Calculations on CaLaTi2O6 (Fm-3m) (at a pressure of 4.5 GPa) with PBE+U+SOC yield a DOS within ~0.2 eV of EF of 0.289 states/eV per atom.
Calculations on a sheet of ZrBr2 with DFT-LDA yield an ionization energy of 4.47 eV.
Calculations on Sn2F3I (Cmcm) (+1% [100] uniaxial strain, lateral dimensions fixed) with DFT (PBEsol) yield a conduction-band effective mass of 0.39 m₀.
Calculations on Mn3GeO5 (P-421m) with r2SCAN meta-GGA yield a net magnetic moment μ of 0.00 Bohr magnetons per atom.
With SCAN, we obtain for Co3Cu (P-3m1) (biaxial ε∥ = +1.5%, (11-20) plane) a net magnetic moment μ of 1.32 Bohr magnetons per atom.
With rev-vdW-DF2, we obtain for PbZnSe2 (P3m1) a ρ_calc of 6.774 g/cc, a nearest-neighbor distance averaged over all atoms of 2.640 Å, a unit cell dimension a of 4.035 Å, a lattice constant c of 14.97 Å and a d_avg (Zn site to first-shell neighbours) of 2.676 Å.
Calculations on GdAg3Br6 (R-3) with PBE+U yield a net magnetic moment μ of 0.70 Bohr magnetons per atom.
Calculations on TiCoNi2Al2 (Amm2) with DFT (PBEsol) yield a V/N of 12.1 Å^3/atom.